Calculated properties

Within DFT-r2SCAN, Mg₂Pd₃Si₂ (space group #160) is found to have a Pd 4d PDOS at EF (states/eV/Pd atom) of 0.29 and a Si 3p PDOS at EF (states/eV/Si atom) of 0.63. Within r²SCAN+U, Mg2FeTaO6 (space group P21/m) is found to have an elastic constant C11 of 289 GPa, an elastic constant C12 of 99.5 GPa, an elastic constant C13 of 120 GPa, an elastic constant C22 of 350 GPa, an elastic constant C23 of 112 GPa and an elastic constant C33 of 362 GPa. α-NaCaAlF₆ was studied in DFT-r2SCAN, where its E_form equals -3.82 eV atom⁻¹. Within r²SCAN+rVV10, Cs₃Na₂CuAs₂ (space group #194) is found to have an average net Bader charge per Cs atom of 0.62 e, an average net Bader charge per Na atom of 0.78 e, an average net Bader charge per Cu atom of -0.19 e and an average net Bader charge per As atom of -1.62 e. Within DFT-r2SCAN, LaMgZn (space group #187) is found to have a R(450 nm) of 57 %, a R(550 nm) of 68 %, a R(633 nm) of 66 % and a R(650 nm) of 66 %. Within DFT-r2SCAN, ScHf₂TiN₄ (space group #10) is found to have a shear modulus of elasticity of 181 GPa, a Young's modulus of 434 GPa, a Poisson coefficient of 0.20, a calculated density of 9.50 g/cc, a bulk modulus of 239 GPa and an AU of 0.07. C₈H₆O₂N₂S₄ (space group #2) was studied in r²SCAN+rVV10, where its C 2p electron count per atom (filled states) equals 2.5, its C 2p-band center vs. VBM (occupied states) equals -5.98 eV, its H 1s electron count per atom (filled states) equals 0.6, its H 1s-band center vs. VBM (occupied states) equals -5.60 eV, its O 2p electron count per atom (filled states) equals 4.6 and its O 2p-band center vs. VBM (occupied states) equals -4.07 eV. Within DFT-HSE06, ytterbium(II) borohydride (space group #70) is found to have a theoretical direct gap Eg^dir of 2.75 eV, a theoretical fundamental gap including spin–orbit effects of 2.14 eV and a theoretical smallest same-k valence-to-conduction gap with SOC of 2.14 eV. Fe₅SiC (space group #36) was studied in DFT-r2SCAN, where its Si magnetic moment equals -0.10 μB. Within DFT-r2SCAN, BaLa₄Ti₄O₁₅ (space group #158) is found to have an average net Bader charge per Ba atom of 1.58 e, an average net Bader charge per La atom of 2.17 e, an average net Bader charge per Ti atom of 2.30 e and an average net Bader charge per O atom of -1.30 e. HfRhCuIn (space group F-43m) was studied in DFT-r2SCAN, where its Hf 5d PDOS at EF (states/eV/Hf atom) equals 0.96, its Rh 4d PDOS at EF (states/eV/Rh atom) equals 0.45, its Cu 3d PDOS at EF (states/eV/Cu atom) equals 0.20, its In 5s PDOS at EF (states/eV/In atom) equals 0.026 and its In 5p PDOS at EF (states/eV/In atom) equals 0.39. Within r²SCAN+rVV10, Ba₂ZnPaS₅ (space group #36) is found to have a volume per atom of 26.2 Å^3/atom. Rb2MoS3 (space group P-1) was studied in r²SCAN+rVV10, where its net magnetization equals 0.00 μB per atom. Rb₃K₃PbBr₈ (space group #166) was studied in r²SCAN+rVV10, where its Pb 6p electron count per atom (filled states) equals 1.4, its Br 4p electron count per atom (filled states) equals 5.7 and its Br 4p-band center vs. VBM (occupied states) equals -1.18 eV. Within DFT-r2SCAN, In₅Sb (space group #38) is found to have an absorption cross section per unit volume of a small sphere in water from 400 to 700 nm of 6.6 μm²/μm³ and an absorption cross section per unit volume of a small sphere in water from 700 to 1350 nm of 1.6 μm²/μm³. Zr₂Nb (space group #12) was studied in DFT-r2SCAN, where its average atomic basin volume of zirconium from Bader analysis equals 19.5 Å^3 and its average atomic basin volume of niobium from Bader analysis equals 25.3 Å^3. Within r²SCAN+rVV10, CsRbSiTe₂S (space group #12) is found to have an average net Bader charge per Cs atom of 0.78 e, an average net Bader charge per Rb atom of 0.81 e, an average net Bader charge per Si atom of 1.70 e, an average net Bader charge per Te atom of -0.94 e and an average net Bader charge per S atom of -1.42 e. Within DFT-r2SCAN, LiYBe2H8 (space group P-3m1) is found to have a beryllium electric field gradient (Vzz) of 0.28 ×10²¹ V/m², an EFG asymmetry parameter η at the Be site of 0.00, an absolute value of the nuclear quadrupole coupling constant of beryllium of 0.358 MHz and a highest pure quadrupole resonance frequency of beryllium of 0.179 MHz. Within DFT-HSE06, Pb7V4O8F18 (space group P21/c) is found to have a theoretical VBM–CBM gap of 3.70 eV. Within DFT-r2SCAN, Ta₁₀Ga₆N (space group #162) is found to have a shear modulus of elasticity of 121 GPa, a Young's modulus of 304 GPa, a Poisson coefficient of 0.26, a calculated density of 13.9 g/cc, a bulk modulus of 209 GPa and an AU of 0.14. LiSmSn₂ (space group #63) was studied in DFT-r2SCAN, where its absorption cross section per unit volume of a small sphere in water from 400 to 700 nm equals 14 μm²/μm³ and its absorption cross section per unit volume of a small sphere in water from 700 to 1350 nm equals 4.8 μm²/μm³. In the lab, Nb2O5 (orthorhombic, Pbam) shows a band gap of 3.5 eV. In the lab, Nb2O5 (phase not stated) shows a band gap of 3.4 eV (n-type). Within GW (G0W0 from r²SCAN), Nb2O5 (space group C2) is found to have a theoretical direct gap Eg^dir of 3.74 eV, a quasiparticle renormalization factor Z at the VBM of 0.75, a spectral weight of the quasiparticle peak at the CBM of 0.78, a theoretical fundamental gap including spin–orbit effects of 3.18 eV and a theoretical smallest same-k valence-to-conduction gap with SOC of 3.74 eV. Y2RuPt3Al4 (space group P-4m2) was studied in DFT-r2SCAN, where its absorption cross section per unit volume of a small sphere in water from 400 to 700 nm equals 21 μm²/μm³ and its absorption cross section per unit volume of a small sphere in water from 700 to 1350 nm equals 5.8 μm²/μm³. Cr₄ZnGaC₂ (space group #187) was studied in DFT-r2SCAN, where its density of states at the Fermi level equals 0.30 per eV per atom.